DFT results

Q: What does r2SCAN give for cubic cerium(IV) oxide [Fm-3m] (cubic fluorite phase, [111] tensile loading, zero lateral and shear stresses)?
A: The deformation energy ΔE at 15% strain in tension is 91.2 meV/atom, the deformation energy ΔE at 17.5% strain in tension is 113.4 meV/atom and the deformation energy ΔE at 20% strain in tension is 135.0 meV/atom.

Task: estimate the HSE06//r²SCAN+rVV10 result for the removal of one surface atom as ZnF2(g) on rearranged form of fluorinated wurtzite ZnO(10-10), with F, after replacing 1.5 O per nm² by 2 F each (1.34 nm² cell) (remark: not checked against measurements; a rebuilt layer, which a real surface needn't reach; an upper bound).
Answer: ΔE_removal at the most favorable site found, with any ligands drawn from the surface 2.52 eV

Q: What does PBEsol + Landauer transport give for Zn at the Σ9 (221)[1-10] symmetric tilt grain boundary in fcc Cu (substituting for Cu, 5.21 solute atoms per nm²) (remark: the same calculation in r2SCAN missed its lab check on pure metals' clean boundaries; may not be converged)?
A: The Δγ_GB (specific resistance change from the clean GB) is 0.015 fΩ m², the AR is 0.262 fΩ m², the average electron reflection coefficient is 23.0 % and the G/A (Landauer) is 0.8780 ×10¹⁵ S/m².

Q: What does HSE06 on r²SCAN geometries give for an O atom (bonded to 1 Ga and 3 Zn; 3.19 Å from the defect) at interstitial H (charge -1; as H on metal; nearest metals Zn at 1.7 Å, In at 2.1 Å, Zn at 2.3 Å, Ga at 2.6 Å and In at 3.2 Å) in amorphous oxide with a metal composition of In:Ga:Zn = 1:1:2 (remark: such values missed their lab check; a learned potential made the glass; usually not the lowest form at this charge; the sign means little, as η is near 1)?
A: The ¹⁷O quadrupolar coupling constant C_Q is -1.66 MHz.

Q: What does r²SCAN+rVV10 give for B-doped wurtzite Al₀.₆₇Sc₀.₃₃N with B on 4.17% of cation sites (fully relaxed, single Al₃₀Sc₁₆B₂N₄₈ SQS, single domain) (remark: not checked against measurements)?
A: The stiffness matrix element C11 is 301 GPa, the stiffness matrix element C12 is 149 GPa, the stiffness matrix element C13 is 133 GPa, the stiffness matrix element C33 is 207 GPa and the stiffness matrix element C44 is 104 GPa.

Q: What does LDA give for SrTiO₃ perovskite (1 Ti_Sr + 1 Sr vacancy per 8 f.u.) (most stable of the arrangements considered, mechanically free, symmetry Pm, pseudocubic a, b, c from shortest to longest) (remark: the same calculation in PBEsol on the r2SCAN+rVV10 structure missed its lab check; functionals give different space groups)?
A: The optical dielectric constant along the a axis is 6.04, the high-frequency relative permittivity ε_∞ in the b direction is 6.14 and the optical dielectric constant along the c axis is 5.55.

Q: What does r2SCAN give for a Ga atom (bonded to 4 O; 2.95 Å from the defect) at interstitial H (charge -1; as a hydroxyl; nearest metals Zn at 2.6 Å, In at 2.7 Å, Ga at 2.7 Å, Zn at 2.8 Å and Ga at 2.9 Å) in amorphous InGaZnO4 of low density (4.75 g/cm³) (remark: such values missed their lab check; a learned potential made the glass; metals trap two of the electrons, and in HSE06 such forms are almost never as stable as charge +1; includes a lasting rearrangement of the glass; the sign means little, as η is near 1)?
A: The gallium-71 quadrupolar coupling C_Q is -21.6 MHz and the electric field gradient asymmetry parameter is 0.91.

Q: What does PBEsol give for randomly placed Al vacancies in cubic PdAl [P2₁3] (Al-site fraction 12%, overall site fraction 6.2/100)?
A: The typical d_NN(Al–Al) is 2.95 Å, the typical nearest-neighbor distance from Al to Pd is 2.53 Å and the typical d_NN(Pd–Pd) is 2.93 Å.

Q: What does PBE0-D3(BJ)//ωB97X-D3(BJ) give for the gas-phase ion-pair formation e⁻ + SbMe2(NCO) → SbMe(NCO)⁺ + CH3⁻ + e⁻ (remark: not checked against measurements)?
A: The thermochemical onset at 0 K is 10.32 eV.

Q: What does scalar-relativistic r²SCAN give for an isolated pair of neutral Cr and W atoms (lowest electronic state found, relative to the separate atoms) (remark: not checked against measurements)?
A: The potential energy of interaction with the atoms 0.7 Å apart is 662.2 eV, the potential energy of interaction with the atoms 0.8 Å apart is 368.6 eV and the potential energy of interaction with the atoms 0.9 Å apart is 209.4 eV.

Task: estimate the r²SCAN+SOC result for orthorhombic ZrCuGe [Pnma] (r2SCAN-relaxed structure, b < a < c).
Answer: specific Sharvin conductance, (111) plane 0.358 ×10¹⁵ S/m²

Q: What does r2SCAN give for hexagonal SnTaS₂ [P6₃/mmc] (crystal structure from r2SCAN)?
A: The ρλ along the a axis at constant λ is 18.7 ×10⁻¹⁶ Ω m², the (ρ₀λ)_c, constant mean free path is 63.1 ×10⁻¹⁶ Ω m² and the ρλ (constant λ, from direction-averaged σ) is 24.4 ×10⁻¹⁶ Ω m².

Task: estimate the rev-vdW-DF2 result for the reaction CH2C* → CHC* + H* on Al-terminated Al3Ti(110) (remark: not checked against measurements).
Answer: surface reaction energy ΔE, each adsorbate in its own cell 0.49 eV

Q: What does HSE06 give for the vacancy-hydrogen pair (V_{N}–Hᵢ) in zinc-blende boron nitride (lowest-energy configuration for each charge state) (remark: it may have changed its form; not checked against measurements)?
A: The ε(+1/0) − E_VBM at -2% (001) biaxial strain, lowest-energy orientation is 2.899 eV.

Q: What does r²SCAN+rVV10 give for an unsupported w-AlN(11-20) film (P6_3mc, 10 cation layers) (nothing adsorbed on either face) (remark: the same calculation in HSE06 missed its lab check; the k-mesh can miss a band edge)?
A: The bulk-referenced ionization potential (average of the two surfaces) is 6.22 eV.

Task: estimate the rev-vdW-DF2 result for the reaction CH3NH2* → CH3* + NH2* on Si-terminated NiSi2(111) (remark: this method missed its lab check).
Answer: activation barrier relative to the adsorbed reactant 1.76 eV and apparent activation energy relative to the gas-phase reactant 0.68 eV